DFT results

Compound & Space group & System & Theory & Remark & ²⁷Al Fermi contact coupling A$_{iso}$ [MHz] & Axial part b of the aluminum-27 hyperfine interaction (A∥ = A$_{iso}$ + 2b) [MHz] \\
\hline
wurtzite AlN & P63mc & Ca on Al's site next to Zn on Al's site, charge +1, spin 3/2, about Cs symmetry, nucleus: Al with 4 N at 1.85 to 1.95 Å, 1.95 Å from the atom with the most spin, mean of 2 alike & DD-PBE0 on HSE06 geometries & a state with opposed spins is lower; the ground state is unsure; the isotropic part lacks core polarization & -7.22 & 0.30 \\